{"formula": "PdIrSe6", "sg": "P-1", "xc": "r²SCAN+rVV10", "E(VB) − E(VB−1) in the spin channel of the valence-band maximum [eV]": 0.25}
{"formula": "Ba8Mn8O23", "sg": "Amm2", "xc": "r²SCAN+U", "E(VB) − E(VB−1) in the spin channel of the valence-band maximum [eV]": 0.00}
{"formula": "zircon-type PrCrO4", "xc": "r²SCAN+U", "E(VB) − E(VB−1) in the spin channel of the valence-band maximum [eV]": 2.24}
{"formula": "MgPdCm2O6", "sg": "P21/c", "xc": "r²SCAN", "E(VB) − E(VB−1) in the spin channel of the valence-band maximum [eV]": 0.00}
{"formula": "NH4Co(HCO2)Cl2", "sg": "C2/c", "xc": "r²SCAN+U+rVV10", "E(VB) − E(VB−1) in the spin channel of the valence-band maximum [eV]": 0.03}
{"formula": "K2MnCl4F2", "sg": "C2/m", "xc": "r²SCAN+U", "E(VB) − E(VB−1) in the spin channel of the valence-band maximum [eV]": 0.37}
{"formula": "Na3ScTi2Se6", "sg": "C2/m", "xc": "r²SCAN", "E(VB) − E(VB−1) in the spin channel of the valence-band maximum [eV]": 0.00}
{"formula": "CuP4O11", "sg": "P-1", "xc": "r²SCAN", "E(VB) − E(VB−1) in the spin channel of the valence-band maximum [eV]": 0.00, "energy distance to the opposite-spin VBM [eV]": 0.72}
{"formula": "TlCr(SeO4)2", "sg": "P-3", "xc": "r²SCAN", "E(VB) − E(VB−1) in the spin channel of the valence-band maximum [eV]": 0.16}
{"formula": "Ag2FeSiS4", "sg": "Pc", "xc": "r²SCAN", "E(VB) − E(VB−1) in the spin channel of the valence-band maximum [eV]": 0.00}
{"formula": "KHgRu2O8", "sg": "P-1", "xc": "r²SCAN", "E(VB) − E(VB−1) in the spin channel of the valence-band maximum [eV]": 0.16}
{"formula": "Tl2PuBr6", "sg": "P-31m", "xc": "r²SCAN+rVV10", "E(VB) − E(VB−1) in the spin channel of the valence-band maximum [eV]": 0.25}
{"formula": "RbCrP2O7", "sg": "P21/c", "xc": "r²SCAN+U", "E(VB) − E(VB−1) in the spin channel of the valence-band maximum [eV]": 0.00}
{"formula": "PbNiPdO4", "sg": "Imma", "xc": "r²SCAN+U", "E(VB) − E(VB−1) in the spin channel of the valence-band maximum [eV]": 0.00}
{"formula": "Cu2CoGeSe4", "sg": "Pmn21", "xc": "r²SCAN", "E(VB) − E(VB−1) in the spin channel of the valence-band maximum [eV]": 0.10}
{"formula": "Cs2AgCrCl6", "sg": "Fm-3m", "xc": "r²SCAN+U+rVV10", "E(VB) − E(VB−1) in the spin channel of the valence-band maximum [eV]": 0.00}
{"formula": "Cs8Ni3O8", "sg": "C2/m", "xc": "r²SCAN+U+rVV10", "E(VB) − E(VB−1) in the spin channel of the valence-band maximum [eV]": 0.03}
{"formula": "AcPdTeO6", "sg": "P-31c", "xc": "r²SCAN", "E(VB) − E(VB−1) in the spin channel of the valence-band maximum [eV]": 0.00}
{"formula": "ZnFeSnO4", "sg": "Imma", "xc": "r²SCAN+U", "E(VB) − E(VB−1) in the spin channel of the valence-band maximum [eV]": 0.00}
{"formula": "NiInPuO6", "sg": "P-31c", "xc": "r²SCAN+U", "E(VB) − E(VB−1) in the spin channel of the valence-band maximum [eV]": 0.00}
{"formula": "C10H6Cl6CoN2", "sg": "P-4b2", "xc": "r²SCAN+rVV10", "E(VB) − E(VB−1) in the spin channel of the valence-band maximum [eV]": 0.00}
{"formula": "K2Fe(SO4)F3", "sg": "Pbcn", "xc": "r²SCAN+U", "E(VB) − E(VB−1) in the spin channel of the valence-band maximum [eV]": 0.00}
{"formula": "Li5MnH8", "sg": "Cmmm", "xc": "r²SCAN", "E(VB) − E(VB−1) in the spin channel of the valence-band maximum [eV]": 1.12}
{"formula": "Na6CoF8", "sg": "Fm-3m", "xc": "r²SCAN+U", "E(VB) − E(VB−1) in the spin channel of the valence-band maximum [eV]": 0.00, "energy distance to the opposite-spin VBM [eV]": 0.74}
{"formula": "Mn2O3", "sg": "C2/c", "xc": "r²SCAN+U", "E(VB) − E(VB−1) in the spin channel of the valence-band maximum [eV]": 0.40}
{"formula": "BaMnF5", "sg": "C2/c", "xc": "r²SCAN+U", "E(VB) − E(VB−1) in the spin channel of the valence-band maximum [eV]": 0.92}
{"formula": "Tl2CdMnCl6", "sg": "R-3", "xc": "r²SCAN+U+rVV10", "E(VB) − E(VB−1) in the spin channel of the valence-band maximum [eV]": 0.40}
{"formula": "YCrO3", "sg": "R-3c", "xc": "r²SCAN+U", "E(VB) − E(VB−1) in the spin channel of the valence-band maximum [eV]": 0.12}
{"formula": "Na3LiMo2O6", "sg": "P-1", "xc": "r²SCAN+U", "E(VB) − E(VB−1) in the spin channel of the valence-band maximum [eV]": 0.19}
{"formula": "Zn2Al3CrO8", "sg": "R-3m", "xc": "r²SCAN+U", "E(VB) − E(VB−1) in the spin channel of the valence-band maximum [eV]": 0.03}
{"formula": "CsMnSe2", "sg": "C2/c", "xc": "r²SCAN+rVV10", "E(VB) − E(VB−1) in the spin channel of the valence-band maximum [eV]": 0.04}
{"formula": "Cr2W3O12", "sg": "R-3", "xc": "r²SCAN+U", "E(VB) − E(VB−1) in the spin channel of the valence-band maximum [eV]": 0.00}